Calculated properties

- C₆Br₈O₄ in P1̄, 3 GPa: r2SCAN+D3(BJ) mean electron effective mass 3.95 electron masses
- MnAlBSnO₆ in R3: hybrid DFT (HSE06) mean electron effective mass 0.47 electron masses
- C20H16 in P-1, at 1.5 GPa: TPSS mean electron effective mass 4.13 electron masses
- Ga₂TeSe₄ in I4/m, under uniaxial strain of +2% in the [001] direction, other dimensions fixed: SCAN+rVV10 mean electron effective mass 0.23 electron masses